Computed values

Crystal & Symmetry & Method & Result \\
\hline
orthorhombic HgAgBr$_{3}$ & Cmc2$_{1}$ & DFT-HSE06 & calculated electronic band gap of a single layer 2.32 eV \\
monoclinic AgAsSe$_{3}$F$_{6}$ & C2/m & DFT-HSE06 & calculated electronic band gap of a single layer 2.74 eV \\
triclinic CuAsBrCl$_{6}$ & P1 & r2SCAN+rVV10 & calculated electronic band gap of a single layer 0.90 eV; calculated minimum direct band gap of the monolayer 0.94 eV \\
monoclinic IrZnCl$_{6}$ & C2 & r2SCAN+rVV10 & calculated electronic band gap of a single layer 0.00 eV; calculated energy gap in the semiconducting spin channel of a single layer 2.99 eV \\
rhombohedral molybdenum(IV) telluride & R3m & DFT-HSE06 & calculated electronic band gap of a single layer 1.51 eV \\
C16H22Fe3N2O20P4 & P-1 & DFT-HSE06 & calculated electronic band gap of a single layer 1.52 eV \\
CrAsS4 & C2/m & DFT-HSE06 & calculated electronic band gap of a single layer 0.72 eV \\
monoclinic TaZrSe$_{4}$ & P2/m & r2SCAN+rVV10 & calculated electronic band gap of a single layer 0.00 eV \\
C8H16FeN4Na2O4S2 & P21/c & DFT-HSE06 & calculated electronic band gap of a single layer 5.07 eV \\
rhombohedral Sb$_{2}$Se$_{2}$S & R$\bar{3}$m & DFT-HSE06 & calculated electronic band gap of a single layer 1.03 eV \\
NaCl·H2O & Pmma & DFT-HSE06 & calculated electronic band gap of a single layer 4.74 eV \\
monoclinic WTe$_{3}$ & P2$_{1}$/c & DFT-HSE06 & calculated electronic band gap of a single layer 0.32 eV \\